Simulation summary

Calculations on the etch step (*O)2Si(OH)2 + H2O(g) → (*O)Si(OH)3 + *OH (H2O breaking the Si-O back bond, with a neighbouring group of the surface as the proton's relay; once the site has reacted with 1 H2O) on noncrystalline SiO2 surface with 4.1 OH per 100 Å² (reaction site: Si, initial bonds to O: 1.62, 1.63, 1.63 and 1.64 Å, bond broken: 1.64 Å, cell area: 1.45 nm²) with HSE06-D3(BJ)//r2SCAN+rVV10 with a CCSD(T) cluster correction (remark: r2SCAN+rVV10 missed its lab check on barriers; one patch of a glass that a learned potential made; one site of one small amorphous model; the surface is metastable, as it has a lower form) yield an activation barrier (from the adsorbed state) of 2.47 eV, a transition-state energy (relative to the separated reactants) of 1.76 eV and a reverse barrier of 1.93 eV.